First-principles data

Crystal & System & Functional & Remark & Shortest Ti–Cu interatomic distance [angstrom] & Q_Bader of solute Ti [e] & Dilation normal to the GB plane relative to the clean GB [angstrom] \\
\hline
Ti at the Σ27 (115)[1-10] symmetric tilt grain boundary in fcc Cu & substituting for Cu, 1.0 solute atoms per nm² & r²SCAN & may depend on the cell's size & 2.55 & 1.41 & 0.03 \\